Simulation summary

DFT (r2SCAN) predicts that a-InGaZnO (In:Ga:Zn = 4:1:1) with one O atom replaced by Cl (charge -1, as a chloride ion, with two electrons trapped near it, with Cl bonded to In at 2.67 Å, In at 2.70 Å, In at 2.92 Å, In at 2.95 Å) (remark: a learned potential made the glass; the ion has left its site, so it's more like an interstitial near a neutral vacancy) has a highest harmonic wavenumber of the defect's atoms, with the host held of 208 cm-1 and a Bader charge of that Cl of -0.68 e.
r2SCAN+rVV10 predicts that a rearranged form of amorphous Ta2O5 with OH, after adsorbing 1.6 HF per nm² (1.27 nm² cell) (remark: from a provisional projection; one patch of a glass that a learned potential made) has a mean F-Ta ICOHP (added F bonded to 1 Ta) of -6.35 eV and a mean F-Ta bond order ICOBI (added F bonded to 1 Ta) of 0.72.